- amorphous Si3N4 with 4.3×10¹⁴ cm⁻² NH2 and 4.3×10¹⁴ cm⁻² NH, inhibitor layer of CF3C2H4SH (bound by CF3C2H4SH + NH2* → C3H4SF3* + NH3), 1.16 nm² cell, 0.9 molecules per nm²: r2SCAN+rVV10 (remark: one patch of a glass that a learned potential made; the slab has a lower form; this layer may not form) mean S–Si bond distance between adsorbate and surface 2.18 Å, mean net Bader charge of the largest adsorbed fragment per molecule -0.75 e, change in cell dipole moment relative to the uninhibited surface, positive with the positive end outward -0.36 e Å